Relaxed structures from a DFT study of interstitial F at the coincidence interface of tetragonal MoSi2(110) with N-terminated WC-type TaN(0001)

They can include metastable forms and reference structures, such as a clean host or a free molecule. Learned potentials proposed many of the starting structures, and made any amorphous part.

A slab (FMo26N36Si52Ta27), relaxed in r2SCAN with the first 30 atoms held:
142
Lattice="9.0347 0 0 4.4959 7.8367 0 0 0 36.56" pbc="T T F"
Ta 1.524 0.861 13.285
Ta 4.496 0.863 13.322
Ta 2.999 3.505 13.303
Ta 4.472 6.081 13.3
Ta 7.511 6.122 13.287
Ta 10.539 6.083 13.31
Ta 7.519 0.87 13.385
Ta 6.007 3.479 13.376
Ta 9.02 3.482 13.363
N 9.16 1.657 14.522
N 10.509 4.342 14.503
N 4.483 4.357 14.505
N 7.504 4.51 14.52
N 12.018 6.946 14.511
N 2.969 1.717 14.634
N 5.902 1.678 14.597
N 5.995 6.963 14.581
N 8.972 6.95 14.637
Si 9.589 1.343 16.235
Si 7.448 5.036 16.233
Si 5.285 6.551 16.226
Mo 7.471 7.817 16.174
Si 5.327 1.342 16.294
Si 2.987 2.552 16.283
Si 9.707 6.548 16.286
Mo 5.165 3.935 16.488
Mo 9.79 3.927 16.455
Mo 11.992 7.749 16.491
Si 11.974 5.192 16.64
Si 7.537 2.621 16.73
N 6.027 1.749 6.52
N 9.043 1.748 6.514
N 3.018 1.75 6.503
N 4.517 4.361 6.507
N 7.527 4.364 6.513
N 10.538 4.361 6.506
N 6.013 6.973 6.497
N 9.027 6.974 6.504
N 12.038 6.976 6.509
Ta 1.507 0.871 7.495
Ta 4.515 0.873 7.505
Ta 7.528 0.877 7.516
Ta 3.004 3.484 7.493
Ta 6.018 3.485 7.514
Ta 9.023 3.484 7.51
Ta 4.505 6.1 7.492
Ta 7.513 6.101 7.496
Ta 10.524 6.1 7.495
N 3.004 1.74 9.08
N 6.017 1.742 9.1
N 9.018 1.742 9.092
N 4.506 4.349 9.082
N 7.51 4.347 9.091
N 10.519 4.351 9.08
N 5.998 6.965 9.075
N 9.011 6.968 9.081
N 12.021 6.973 9.084
Ta 1.5 0.871 10.449
Ta 2.999 3.482 10.449
Ta 4.496 6.095 10.448
Ta 7.509 6.096 10.45
Ta 4.512 0.871 10.463
Ta 7.522 0.872 10.477
Ta 6.011 3.482 10.474
Ta 9.019 3.482 10.466
Ta 10.52 6.096 10.451
N 5.99 6.96 11.848
N 6.012 1.74 11.904
N 9.031 1.742 11.881
N 3.007 1.754 11.862
N 4.5 4.353 11.856
N 7.516 4.359 11.879
N 10.523 4.353 11.856
N 9.024 6.963 11.864
N 12.022 6.965 11.859
Si 6.376 7.183 18.544
Si 4.073 0.617 18.608
Mo 1.846 1.938 18.631
Mo 8.607 5.865 18.631
Si 8.632 0.6 18.667
Mo 6.338 1.929 18.707
Si 4.107 3.24 18.666
Si 10.847 4.54 18.712
Si 6.326 4.578 18.665
Mo 4.102 5.865 18.713
Si 10.862 7.178 18.668
Si 8.642 3.263 18.77
Si 5.231 1.288 20.945
Si 9.769 1.289 20.923
Si 2.951 2.579 20.908
Si 7.465 2.581 20.948
Mo 5.227 3.894 20.939
Mo 9.743 3.902 20.939
Si 7.49 5.223 20.918
Si 12.019 5.22 20.931
Si 5.213 6.511 20.925
Si 9.714 6.507 20.907
Mo 7.472 7.818 20.914
Mo 11.986 7.825 20.937
Si 4.085 0.629 23.193
Si 8.613 0.627 23.198
Mo 1.835 1.945 23.193
Mo 6.362 1.931 23.199
Si 4.103 3.25 23.184
Si 8.623 3.25 23.194
Si 6.342 4.548 23.194
Si 10.859 4.545 23.205
Mo 4.085 5.869 23.183
Mo 8.611 5.855 23.189
Si 6.356 7.174 23.188
Si 10.871 7.171 23.187
Mo 5.22 3.911 25.408
Si 12.015 5.201 25.422
Mo 7.464 7.821 25.444
Si 5.223 1.312 25.463
Si 9.759 1.289 25.476
Si 2.965 2.585 25.499
Si 7.476 2.603 25.463
Mo 9.737 3.903 25.483
Si 7.493 5.216 25.452
Si 5.229 6.52 25.466
Si 9.714 6.512 25.455
Mo 11.99 7.812 25.48
Mo 6.357 1.984 27.62
Si 6.38 4.535 27.616
Si 10.968 4.522 27.597
Mo 4.139 5.806 27.613
Si 4.061 0.642 27.717
Mo 1.851 1.913 27.706
Mo 8.631 5.872 27.688
Si 10.733 7.304 27.668
Si 8.602 0.699 27.765
Si 8.591 3.206 27.824
Si 6.421 7.112 27.793
Si 4.189 3.231 27.869
Mo 10.928 5.939 29.627
Si 7.066 0.567 29.665
Si 2.065 3.35 29.733
Si 8.9 4.516 29.811
Mo 4.7 7.121 29.782
Si 4.051 4.715 30.025
F 6.037 7.409 31.082

A slab (FMo26N36Si52Ta27), relaxed in r2SCAN with the first 30 atoms held:
142
Lattice="9.0347 0 0 4.4959 7.8367 0 0 0 36.56" pbc="T T F"
Ta 1.524 0.861 13.285
Ta 4.496 0.863 13.322
Ta 2.999 3.505 13.303
Ta 4.472 6.081 13.3
Ta 7.511 6.122 13.287
Ta 10.539 6.083 13.31
Ta 7.519 0.87 13.385
Ta 6.007 3.479 13.376
Ta 9.02 3.482 13.363
N 9.16 1.657 14.522
N 10.509 4.342 14.503
N 4.483 4.357 14.505
N 7.504 4.51 14.52
N 12.018 6.946 14.511
N 2.969 1.717 14.634
N 5.902 1.678 14.597
N 5.995 6.963 14.581
N 8.972 6.95 14.637
Si 9.589 1.343 16.235
Si 7.448 5.036 16.233
Si 5.285 6.551 16.226
Mo 7.471 7.817 16.174
Si 5.327 1.342 16.294
Si 2.987 2.552 16.283
Si 9.707 6.548 16.286
Mo 5.165 3.935 16.488
Mo 9.79 3.927 16.455
Mo 11.992 7.749 16.491
Si 11.974 5.192 16.64
Si 7.537 2.621 16.73
N 6.027 1.749 6.52
N 9.043 1.748 6.514
N 3.018 1.75 6.503
N 4.517 4.361 6.507
N 7.527 4.364 6.513
N 10.538 4.361 6.507
N 6.013 6.973 6.498
N 9.027 6.974 6.504
N 12.038 6.976 6.509
Ta 1.507 0.871 7.495
Ta 4.515 0.873 7.505
Ta 7.528 0.877 7.516
Ta 3.005 3.484 7.493
Ta 6.018 3.485 7.514
Ta 9.023 3.484 7.51
Ta 4.505 6.1 7.492
Ta 7.513 6.101 7.496
Ta 10.524 6.1 7.495
N 3.004 1.74 9.08
N 6.017 1.742 9.1
N 9.018 1.742 9.092
N 4.507 4.349 9.082
N 7.51 4.347 9.091
N 10.519 4.351 9.08
N 5.998 6.965 9.075
N 9.011 6.968 9.081
N 12.021 6.973 9.084
Ta 1.5 0.871 10.449
Ta 2.999 3.482 10.449
Ta 4.496 6.095 10.448
Ta 7.509 6.096 10.45
Ta 4.512 0.871 10.463
Ta 7.522 0.872 10.477
Ta 6.011 3.482 10.474
Ta 9.019 3.482 10.467
Ta 10.52 6.096 10.452
N 5.991 6.96 11.848
N 6.012 1.74 11.904
N 9.031 1.742 11.881
N 3.007 1.754 11.862
N 4.5 4.353 11.856
N 7.516 4.358 11.879
N 10.523 4.353 11.856
N 9.024 6.963 11.864
N 12.022 6.965 11.859
Si 6.378 7.183 18.542
Si 4.074 0.616 18.605
Mo 1.848 1.938 18.637
Mo 8.61 5.864 18.636
Si 8.632 0.599 18.665
Mo 6.339 1.929 18.712
Si 4.109 3.24 18.664
Si 10.848 4.538 18.71
Si 6.327 4.577 18.663
Mo 4.103 5.864 18.716
Si 10.864 7.177 18.666
Si 8.644 3.263 18.768
Si 5.232 1.286 20.944
Si 9.77 1.286 20.918
Si 2.953 2.575 20.906
Si 7.466 2.579 20.945
Mo 5.229 3.893 20.944
Mo 9.745 3.9 20.944
Si 7.494 5.223 20.917
Si 12.023 5.22 20.928
Si 5.217 6.511 20.923
Si 9.716 6.506 20.905
Mo 7.474 7.816 20.919
Mo 11.988 7.823 20.942
Si 4.085 0.622 23.2
Si 8.614 0.626 23.196
Mo 1.838 1.938 23.195
Mo 6.359 1.931 23.202
Si 4.106 3.248 23.18
Si 8.626 3.248 23.192
Si 6.348 4.549 23.184
Si 10.863 4.545 23.196
Mo 4.094 5.867 23.19
Mo 8.615 5.856 23.198
Si 6.361 7.172 23.191
Si 10.874 7.17 23.19
Si 7.473 2.591 25.446
Mo 5.226 3.91 25.419
Si 7.51 5.218 25.445
Si 12.018 5.216 25.412
Si 5.228 1.29 25.465
Si 9.763 1.28 25.473
Si 2.942 2.568 25.463
Mo 9.747 3.89 25.473
Si 5.237 6.523 25.471
Si 9.729 6.505 25.482
Mo 7.464 7.816 25.478
Mo 11.995 7.815 25.477
Mo 6.325 2.006 27.632
Si 4.118 3.203 27.63
Si 6.394 4.589 27.625
Si 10.966 4.556 27.594
Mo 4.138 5.792 27.594
Si 8.574 0.73 27.731
Mo 1.826 1.935 27.744
Si 8.592 3.245 27.723
Mo 8.693 5.852 27.698
Si 10.753 7.31 27.741
Si 4.045 0.613 27.754
Si 6.452 7.072 27.93
Si 7.086 0.779 29.694
Si 2.668 3.335 29.665
Si 4.981 4.174 29.708
Si 9.409 4.36 29.723
Mo 11.372 5.981 29.698
Mo 4.641 7.269 29.716
F 12.68 6.391 31.325

A slab (FMo26N36Si52Ta27), relaxed in r2SCAN with the first 30 atoms held:
142
Lattice="9.0347 0 0 4.4959 7.8367 0 0 0 36.56" pbc="T T F"
Ta 1.524 0.861 13.285
Ta 4.496 0.863 13.322
Ta 2.999 3.505 13.303
Ta 4.472 6.081 13.3
Ta 7.511 6.122 13.287
Ta 10.539 6.083 13.31
Ta 7.519 0.87 13.385
Ta 6.007 3.479 13.376
Ta 9.02 3.482 13.363
N 9.16 1.657 14.522
N 10.509 4.342 14.503
N 4.483 4.357 14.505
N 7.504 4.51 14.52
N 12.018 6.946 14.511
N 2.969 1.717 14.634
N 5.902 1.678 14.597
N 5.995 6.963 14.581
N 8.972 6.95 14.637
Si 9.589 1.343 16.235
Si 7.448 5.036 16.233
Si 5.285 6.551 16.226
Mo 7.471 7.817 16.174
Si 5.327 1.342 16.294
Si 2.987 2.552 16.283
Si 9.707 6.548 16.286
Mo 5.165 3.935 16.488
Mo 9.79 3.927 16.455
Mo 11.992 7.749 16.491
Si 11.974 5.192 16.64
Si 7.537 2.621 16.73
F 7.522 0.902 3.803
Ta 7.535 0.888 5.664
N 6.017 1.766 6.414
N 9.063 1.767 6.392
N 12.04 6.957 6.388
N 7.532 4.349 6.533
N 5.996 6.993 6.512
N 9.058 6.997 6.511
N 3.019 1.67 6.576
N 4.604 4.418 6.587
N 10.467 4.41 6.576
Ta 7.527 6.117 7.393
Ta 1.466 0.937 7.55
Ta 4.438 6.125 7.545
Ta 10.6 6.115 7.545
Ta 4.565 0.938 7.565
Ta 5.998 3.421 7.577
Ta 9.06 3.424 7.561
Ta 3.016 3.487 7.562
N 3.008 1.762 9.116
N 5.902 1.81 9.127
N 9.145 1.812 9.11
N 4.488 4.332 9.122
N 7.51 4.317 9.083
N 10.54 4.338 9.113
N 12.025 6.83 9.102
N 5.981 6.975 9.062
N 9.023 6.975 9.064
Ta 7.524 0.87 10.349
Ta 7.508 6.093 10.435
Ta 1.505 0.879 10.46
Ta 4.508 0.879 10.476
Ta 3 3.481 10.488
Ta 6.002 3.479 10.489
Ta 9.03 3.479 10.477
Ta 4.492 6.085 10.458
Ta 10.525 6.087 10.46
N 12.022 6.975 11.844
N 6.019 1.735 11.893
N 9.024 1.735 11.866
N 3.007 1.752 11.879
N 4.503 4.355 11.873
N 7.516 4.366 11.884
N 10.521 4.355 11.871
N 5.998 6.957 11.851
N 9.019 6.959 11.867
Si 6.377 7.183 18.543
Si 4.073 0.617 18.607
Mo 1.847 1.938 18.633
Mo 8.608 5.864 18.632
Si 8.632 0.6 18.666
Mo 6.338 1.929 18.708
Si 4.108 3.24 18.666
Si 10.847 4.539 18.711
Si 6.327 4.578 18.665
Mo 4.102 5.865 18.713
Si 10.863 7.178 18.667
Si 8.643 3.263 18.769
Si 5.232 1.288 20.944
Si 9.769 1.289 20.922
Si 2.952 2.578 20.907
Si 7.466 2.581 20.947
Mo 5.228 3.894 20.939
Mo 9.744 3.901 20.941
Si 7.491 5.223 20.918
Si 12.02 5.219 20.931
Si 5.214 6.511 20.924
Si 9.714 6.506 20.906
Mo 7.473 7.818 20.916
Mo 11.987 7.824 20.937
Si 4.086 0.627 23.191
Si 8.614 0.626 23.197
Mo 1.837 1.943 23.196
Mo 6.363 1.93 23.199
Si 8.625 3.25 23.193
Si 4.104 3.25 23.182
Si 6.344 4.547 23.193
Si 10.86 4.545 23.206
Mo 4.087 5.869 23.183
Mo 8.611 5.855 23.191
Si 6.358 7.174 23.188
Si 10.873 7.17 23.187
Mo 5.222 3.908 25.406
Si 12.016 5.201 25.424
Si 5.226 1.309 25.456
Si 9.762 1.29 25.474
Si 2.966 2.586 25.496
Si 7.48 2.601 25.458
Mo 9.741 3.903 25.48
Si 7.495 5.214 25.454
Si 5.227 6.512 25.46
Si 9.715 6.508 25.459
Mo 7.463 7.818 25.456
Mo 11.992 7.809 25.48
Mo 6.354 1.989 27.608
Si 6.38 4.529 27.619
Si 10.968 4.515 27.6
Mo 4.146 5.823 27.633
Si 4.077 0.664 27.715
Si 8.586 0.757 27.745
Mo 1.848 1.917 27.712
Mo 8.644 5.864 27.699
Si 10.73 7.318 27.671
Si 8.582 3.237 27.832
Si 6.472 7.117 27.808
Si 4.198 3.24 27.851
Mo 10.947 5.947 29.609
Mo 4.71 7.125 29.642
Si 7.104 0.585 29.673
Si 2.103 3.347 29.747
Si 8.947 4.489 29.854
Si 4.078 4.725 30.056

A slab (Mo26N36Si52Ta27), relaxed in r2SCAN with the first 30 atoms held:
141
Lattice="9.0347 0 0 4.4959 7.8367 0 0 0 36.56" pbc="T T F"
Ta 1.524 0.861 13.285
Ta 4.496 0.863 13.322
Ta 2.999 3.505 13.303
Ta 4.472 6.081 13.3
Ta 7.511 6.122 13.287
Ta 10.539 6.083 13.31
Ta 7.519 0.87 13.385
Ta 6.007 3.479 13.376
Ta 9.02 3.482 13.363
N 9.16 1.657 14.522
N 10.509 4.342 14.503
N 4.483 4.357 14.505
N 7.504 4.51 14.52
N 12.018 6.946 14.511
N 2.969 1.717 14.634
N 5.902 1.678 14.597
N 5.995 6.963 14.581
N 8.972 6.95 14.637
Si 9.589 1.343 16.235
Si 7.448 5.036 16.233
Si 5.285 6.551 16.226
Mo 7.471 7.817 16.174
Si 5.327 1.342 16.294
Si 2.987 2.552 16.283
Si 9.707 6.548 16.286
Mo 5.165 3.935 16.488
Mo 9.79 3.927 16.455
Mo 11.992 7.749 16.491
Si 11.974 5.192 16.64
Si 7.537 2.621 16.73
Ta 7.532 0.869 5.821
N 5.983 1.763 6.391
N 9.085 1.766 6.377
N 12.033 6.907 6.367
N 3.015 1.733 6.526
N 4.519 4.353 6.527
N 10.534 4.351 6.525
N 5.949 6.997 6.539
N 9.087 7 6.543
N 7.523 4.277 6.552
Ta 3.007 3.475 7.493
Ta 4.488 6.071 7.55
Ta 7.518 6.096 7.514
Ta 1.517 0.889 7.556
Ta 4.507 0.89 7.569
Ta 5.991 3.476 7.573
Ta 9.054 3.476 7.565
Ta 10.541 6.069 7.554
N 3.006 1.719 9.109
N 5.898 1.811 9.109
N 9.145 1.812 9.096
N 4.524 4.357 9.11
N 7.511 4.359 9.113
N 10.504 4.359 9.107
N 12.024 6.822 9.087
N 6.011 6.958 9.099
N 8.999 6.959 9.105
Ta 7.524 0.871 10.339
Ta 1.499 0.877 10.46
Ta 4.513 0.878 10.475
Ta 3 3.481 10.463
Ta 6.004 3.476 10.485
Ta 9.026 3.476 10.476
Ta 4.489 6.09 10.457
Ta 7.509 6.095 10.469
Ta 10.527 6.091 10.461
N 12.022 6.978 11.845
N 6.021 1.734 11.894
N 9.02 1.733 11.868
N 3.006 1.756 11.874
N 4.498 4.353 11.867
N 7.516 4.357 11.894
N 10.525 4.352 11.866
N 5.99 6.96 11.862
N 9.025 6.963 11.878
Si 6.377 7.184 18.543
Si 4.073 0.617 18.607
Mo 1.847 1.939 18.633
Mo 8.608 5.865 18.632
Si 8.632 0.6 18.666
Mo 6.338 1.93 18.708
Si 4.108 3.24 18.666
Si 10.847 4.54 18.711
Si 6.327 4.579 18.665
Mo 4.103 5.866 18.713
Si 10.863 7.178 18.668
Si 8.643 3.264 18.769
Si 5.233 1.288 20.944
Si 9.77 1.289 20.922
Si 2.952 2.578 20.907
Si 7.466 2.582 20.947
Mo 5.228 3.895 20.939
Mo 9.744 3.902 20.941
Si 7.491 5.223 20.918
Si 12.02 5.22 20.931
Si 5.214 6.511 20.924
Si 9.715 6.507 20.906
Mo 7.473 7.819 20.916
Mo 11.987 7.825 20.937
Si 4.086 0.628 23.191
Si 8.614 0.627 23.197
Mo 1.838 1.944 23.196
Mo 6.364 1.931 23.199
Si 4.104 3.251 23.182
Si 8.625 3.251 23.193
Si 6.344 4.548 23.193
Si 10.861 4.546 23.206
Mo 4.088 5.87 23.183
Mo 8.612 5.856 23.192
Si 6.359 7.175 23.188
Si 10.874 7.171 23.187
Mo 5.223 3.91 25.406
Si 12.017 5.203 25.424
Si 5.227 1.311 25.456
Si 9.763 1.291 25.474
Si 2.967 2.587 25.496
Si 7.481 2.603 25.458
Mo 9.742 3.905 25.48
Si 7.496 5.216 25.454
Si 5.228 6.513 25.461
Si 9.716 6.51 25.459
Mo 7.463 7.819 25.456
Mo 11.993 7.81 25.48
Mo 6.354 1.991 27.608
Si 6.381 4.531 27.62
Si 10.968 4.517 27.6
Mo 4.147 5.824 27.633
Si 4.078 0.665 27.715
Si 8.587 0.759 27.745
Mo 1.848 1.918 27.712
Mo 8.644 5.866 27.699
Si 10.73 7.319 27.671
Si 8.582 3.239 27.833
Si 6.473 7.119 27.808
Si 4.199 3.241 27.851
Mo 10.948 5.949 29.609
Mo 4.71 7.127 29.642
Si 7.105 0.587 29.673
Si 2.103 3.348 29.747
Si 8.948 4.492 29.855
Si 4.079 4.726 30.057

A slab (FMo26N36Si52Ta27), relaxed in r2SCAN with the first 30 atoms held:
142
Lattice="9.0347 0 0 4.4959 7.8367 0 0 0 36.56" pbc="T T F"
Ta 1.524 0.861 13.285
Ta 4.496 0.863 13.322
Ta 2.999 3.505 13.303
Ta 4.472 6.081 13.3
Ta 7.511 6.122 13.287
Ta 10.539 6.083 13.31
Ta 7.519 0.87 13.385
Ta 6.007 3.479 13.376
Ta 9.02 3.482 13.363
N 9.16 1.657 14.522
N 10.509 4.342 14.503
N 4.483 4.357 14.505
N 7.504 4.51 14.52
N 12.018 6.946 14.511
N 2.969 1.717 14.634
N 5.902 1.678 14.597
N 5.995 6.963 14.581
N 8.972 6.95 14.637
Si 9.589 1.343 16.235
Si 7.448 5.036 16.233
Si 5.285 6.551 16.226
Mo 7.471 7.817 16.174
Si 5.327 1.342 16.294
Si 2.987 2.552 16.283
Si 9.707 6.548 16.286
Mo 5.165 3.935 16.488
Mo 9.79 3.927 16.455
Mo 11.992 7.749 16.491
Si 11.974 5.192 16.64
Si 7.537 2.621 16.73
N 6.027 1.749 6.52
N 9.043 1.749 6.514
N 3.018 1.75 6.503
N 4.517 4.361 6.507
N 7.528 4.365 6.513
N 10.538 4.361 6.506
N 6.013 6.974 6.497
N 9.027 6.974 6.504
N 12.038 6.976 6.509
Ta 1.507 0.871 7.495
Ta 4.515 0.873 7.505
Ta 7.528 0.877 7.516
Ta 3.005 3.484 7.493
Ta 6.018 3.485 7.514
Ta 9.023 3.484 7.51
Ta 4.505 6.1 7.492
Ta 7.513 6.101 7.496
Ta 10.524 6.1 7.495
N 3.004 1.74 9.08
N 6.017 1.742 9.1
N 9.018 1.742 9.092
N 4.506 4.349 9.082
N 7.51 4.347 9.091
N 10.519 4.351 9.08
N 5.998 6.965 9.075
N 9.011 6.968 9.081
N 12.021 6.973 9.084
Ta 1.5 0.871 10.449
Ta 2.999 3.483 10.449
Ta 4.496 6.095 10.448
Ta 7.509 6.096 10.45
Ta 4.512 0.871 10.463
Ta 7.522 0.872 10.477
Ta 6.011 3.482 10.474
Ta 9.019 3.482 10.466
Ta 10.52 6.096 10.451
N 5.99 6.96 11.848
N 6.012 1.74 11.904
N 9.031 1.742 11.881
N 3.007 1.754 11.862
N 4.5 4.353 11.856
N 7.516 4.359 11.879
N 10.523 4.353 11.856
N 9.024 6.963 11.864
N 12.022 6.965 11.859
Si 6.377 7.183 18.543
Si 4.073 0.617 18.607
Mo 1.847 1.938 18.633
Mo 8.608 5.864 18.633
Si 8.631 0.6 18.666
Mo 6.338 1.93 18.709
Si 4.107 3.241 18.665
Si 10.847 4.539 18.711
Si 6.326 4.578 18.665
Mo 4.102 5.865 18.714
Si 10.862 7.178 18.667
Si 8.643 3.263 18.769
Si 5.232 1.288 20.943
Si 9.77 1.289 20.92
Si 2.952 2.578 20.907
Si 7.465 2.581 20.946
Mo 5.228 3.894 20.941
Mo 9.744 3.901 20.942
Si 7.491 5.223 20.918
Si 12.02 5.219 20.93
Si 5.214 6.511 20.924
Si 9.714 6.506 20.905
Mo 7.472 7.818 20.916
Mo 11.986 7.824 20.938
Si 4.086 0.627 23.19
Si 8.613 0.627 23.195
Mo 1.838 1.944 23.197
Mo 6.362 1.933 23.2
Si 8.625 3.25 23.193
Si 4.105 3.251 23.184
Si 6.343 4.546 23.196
Si 10.861 4.545 23.207
Mo 4.09 5.867 23.185
Mo 8.611 5.855 23.192
Si 6.358 7.174 23.186
Si 10.872 7.169 23.186
Mo 5.221 3.911 25.424
Si 12.016 5.205 25.428
Si 5.225 1.306 25.458
Si 9.76 1.289 25.469
Si 2.964 2.587 25.492
Si 7.476 2.6 25.455
Mo 9.741 3.907 25.484
Si 7.496 5.216 25.453
Si 5.225 6.515 25.452
Si 9.717 6.508 25.461
Mo 7.464 7.814 25.455
Mo 11.987 7.81 25.471
Mo 6.348 1.983 27.61
Si 6.394 4.531 27.631
Si 10.976 4.527 27.606
Mo 4.16 5.826 27.629
Si 4.075 0.658 27.716
Si 8.572 0.754 27.711
Mo 1.835 1.908 27.688
Mo 8.655 5.858 27.704
Si 10.737 7.304 27.685
Si 8.586 3.224 27.803
Si 6.484 7.118 27.801
Si 4.184 3.224 27.887
Mo 10.988 5.943 29.647
Mo 4.724 7.24 29.598
Si 7.076 0.589 29.668
Si 2.162 3.303 29.73
Si 8.999 4.465 29.823
Si 4.093 4.741 29.97
F 5.155 4.207 31.061

A slab (FMo26N36Si52Ta27), relaxed in r2SCAN with the first 30 atoms held:
142
Lattice="9.0347 0 0 4.4959 7.8367 0 0 0 36.56" pbc="T T F"
Ta 1.524 0.861 13.285
Ta 4.496 0.863 13.322
Ta 2.999 3.505 13.303
Ta 4.472 6.081 13.3
Ta 7.511 6.122 13.287
Ta 10.539 6.083 13.31
Ta 7.519 0.87 13.385
Ta 6.007 3.479 13.376
Ta 9.02 3.482 13.363
N 9.16 1.657 14.522
N 10.509 4.342 14.503
N 4.483 4.357 14.505
N 7.504 4.51 14.52
N 12.018 6.946 14.511
N 2.969 1.717 14.634
N 5.902 1.678 14.597
N 5.995 6.963 14.581
N 8.972 6.95 14.637
Si 9.589 1.343 16.235
Si 7.448 5.036 16.233
Si 5.285 6.551 16.226
Mo 7.471 7.817 16.174
Si 5.327 1.342 16.294
Si 2.987 2.552 16.283
Si 9.707 6.548 16.286
Mo 5.165 3.935 16.488
Mo 9.79 3.927 16.455
Mo 11.992 7.749 16.491
Si 11.974 5.192 16.64
Si 7.537 2.621 16.73
N 6.027 1.749 6.52
N 9.043 1.748 6.514
N 3.018 1.75 6.503
N 4.517 4.361 6.507
N 7.527 4.364 6.513
N 10.538 4.361 6.506
N 6.013 6.973 6.497
N 9.027 6.974 6.504
N 12.038 6.976 6.509
Ta 1.507 0.871 7.495
Ta 4.515 0.873 7.505
Ta 7.528 0.877 7.516
Ta 3.004 3.484 7.493
Ta 6.018 3.485 7.514
Ta 9.023 3.484 7.51
Ta 4.505 6.1 7.492
Ta 7.513 6.101 7.496
Ta 10.524 6.1 7.495
N 3.004 1.74 9.08
N 6.017 1.742 9.1
N 9.018 1.742 9.092
N 4.506 4.349 9.082
N 7.51 4.347 9.091
N 10.519 4.351 9.08
N 5.998 6.965 9.075
N 9.011 6.968 9.081
N 12.021 6.973 9.084
Ta 1.5 0.871 10.449
Ta 2.999 3.482 10.449
Ta 4.496 6.095 10.448
Ta 7.509 6.096 10.45
Ta 4.512 0.871 10.463
Ta 7.522 0.872 10.477
Ta 6.011 3.482 10.474
Ta 9.019 3.482 10.466
Ta 10.52 6.096 10.451
N 5.99 6.96 11.848
N 6.012 1.74 11.904
N 9.031 1.742 11.881
N 3.007 1.754 11.862
N 4.5 4.353 11.856
N 7.516 4.358 11.88
N 10.523 4.353 11.855
N 9.024 6.963 11.864
N 12.022 6.965 11.859
Si 6.376 7.183 18.543
Si 4.073 0.617 18.607
Mo 1.846 1.939 18.631
Mo 8.608 5.864 18.631
Si 8.631 0.6 18.666
Mo 6.338 1.929 18.707
Si 4.107 3.241 18.666
Si 10.847 4.54 18.712
Si 6.326 4.578 18.665
Mo 4.102 5.865 18.712
Si 10.862 7.178 18.667
Si 8.642 3.263 18.769
Si 5.231 1.287 20.942
Si 9.769 1.289 20.919
Si 2.951 2.578 20.911
Si 7.467 2.582 20.947
Mo 5.227 3.894 20.938
Mo 9.744 3.9 20.941
Si 7.491 5.223 20.917
Si 12.02 5.22 20.93
Si 5.214 6.511 20.926
Si 9.714 6.505 20.909
Mo 7.471 7.818 20.91
Mo 11.986 7.825 20.934
Si 4.082 0.621 23.186
Si 8.615 0.631 23.191
Mo 1.841 1.938 23.195
Mo 6.358 1.934 23.192
Si 4.099 3.251 23.187
Si 8.63 3.254 23.204
Si 6.343 4.55 23.184
Si 10.859 4.547 23.207
Mo 4.088 5.868 23.18
Mo 8.609 5.861 23.187
Si 6.361 7.174 23.193
Si 10.871 7.169 23.186
Si 5.223 1.297 25.428
Si 7.479 2.602 25.434
Mo 5.216 3.906 25.407
Si 12.001 5.205 25.442
Si 5.212 6.508 25.441
Si 0.745 1.297 25.495
Si 2.955 2.582 25.502
Mo 9.747 3.897 25.473
Si 7.495 5.202 25.465
Si 9.725 6.496 25.476
Mo 7.466 7.811 25.477
Mo 11.995 7.816 25.454
Mo 6.317 1.992 27.577
Mo 4.143 5.832 27.609
Si 4.075 0.704 27.73
Si 8.555 0.813 27.672
Si 4.164 3.287 27.728
Si 6.327 4.519 27.683
Si 11.047 4.473 27.713
Mo 8.666 5.888 27.706
Si 6.381 6.991 27.719
Si 10.811 7.274 27.659
Mo 1.802 1.907 27.76
Si 8.557 3.315 27.772
Si 7.025 0.769 29.62
Mo 4.718 7.398 29.61
Si 9.785 4.031 29.694
Mo 11.303 6.064 29.731
Si 2.594 0.257 29.812
Si 9.081 6.929 29.977
F 3.836 6.229 31.118
